Calculated properties

1. MoCpCl2 adsorbed on Mo(110): r2SCAN+rVV10//rev-vdW-DF2 (remark: the same calculation in rev-vdW-DF2 missed its lab check; some starts fell apart, so it may be short-lived) formation energy (against Mo(s), CH4(g), HCl(g) and H2(g)) 1.36 eV
2. Ru [P63/mmc], neutral Ru vacancy: RPBE on r2SCAN geometries (remark: not checked against measurements) formation energy 2.65 eV
3. interstitial F in amorphous InGaZnO4 of low density (5.24 g/cm³), at a site where it rests at charge -1 as a fluoride ion, with F bonded to In at 2.20 Å, In at 2.30 Å, In at 2.60 Å, Fermi level at the conduction band minimum, against ½F2: HISS (remark: a learned potential made the glass; not checked against measurements; one site in one model) formation energy (charge -1) -3.79 eV
4. c-CCH2CH2CH(O)CHCH2CH2CH/Rh(211): optB88-vdW//rev-vdW-DF2 (remark: the same calculation in rev-vdW-DF2 missed its lab check) formation energy (against H2O(g), CH4(g) and H2(g)) 6.59 eV
5. Ir(cyclo[C(CHCH3)CHCHCHCH])(chd) adsorbed on Ir(211), chd: 1,3-cyclohexadiene: r2SCAN+rVV10//rev-vdW-DF2 (remark: the same calculation in rev-vdW-DF2 missed its lab check) formation energy (against Ir(s), CH4(g) and H2(g)) 9.83 eV